First-principles data

## α-cristobalite SiO2(101) with 4.9 single silanols per nm², etch step (*O)3Si(OCH3) + HCl(g) → (*O)3SiCl + CH3OH(g) (HCl replacing OCH3), 1.63 nm² cell
transition-state theory on RPBE//r²SCAN+rVV10 results
remark: r2SCAN+rVV10 missed its lab check on barriers
log10 of the rate of crossing the barrier in s⁻¹ (from the gas at 1 Torr, per free site, 25 °C): -22.8
log10 of the rate of crossing the barrier in s⁻¹ (from the gas at 1 Torr, per free site, 250 °C): -12.3
log10 of the rate of crossing the barrier in s⁻¹ (from the gas at 1 Torr, per free site, 600 °C): -6.7

## clean Si(001)-(2×1) with rebonded SB steps, reaction SiH2Cl2(g) → SiHCl2* + H* (dissociative adsorption) at two neighbouring rebonded atoms at a step's foot (bare Si and bare Si), 4.73 nm² cell
transition-state theory on rev-vdW-DF2//r²SCAN+rVV10 results
remark: r2SCAN+rVV10 missed its lab check on barriers; the steps were kept buckled, though a level form with spins is lower in some methods
log10 of the rate of crossing the barrier in s⁻¹ (from the gas at 1 Torr, per free site, 400 °C): 3.8
log10 of the rate of crossing the barrier in s⁻¹ (from the gas at 1 Torr, per free site, 600 °C): 3.3
log10 of the rate of crossing the barrier in s⁻¹ (from the gas at 1 Torr, per free site, 800 °C): 3.0
log10 of the rate of crossing the barrier in s⁻¹ (from the gas at 1 Torr, per free site, 1000 °C): 2.9
log10 of the rate constant of crossing the barrier in s⁻¹ (from the adsorbed state, 400 °C): 10.5
log10 of the rate constant of crossing the barrier in s⁻¹ (from the adsorbed state, 600 °C): 10.9